Computed values

Within LAK ΔSCF on r²SCAN geometries, an In atom (with a share of the trapped electrons; neighbours O at 2.06, 2.13, 2.29 and 2.40 Å; nearest metal In at 2.76 Å; 2.03 Å from the defect) at an O vacancy (charge 0; the missing O was bonded to 4 In; nearest metals In at 2.0 Å, In at 2.1 Å, In at 2.5 Å, In at 2.5 Å and Ga at 3.5 Å) in InGaZnO4 (amorphous, low density, 5.53 g/cm³) (remark: not checked against measurements; a learned potential made the glass) is found to have an In 3d BE shift vs. mean In BE of the defect-free film of -0.34 eV.